Calculated properties

amorphous LaAlO3, reaction Al-O + H2 → Al-H + H-O of one molecule with one Al-O bond, at one 1.78 Å bond picked as typical, with the attacked Al bonded to 4 O, and the leaving O to 2 Al and 1 La at angles of 114° and 122° to the bond, before the molecule comes by r²SCAN+rVV10 (remark: a learned potential made the glass) -> Bader charge of the attacked Al 2.48 e, Bader charge of the leaving O -1.63 e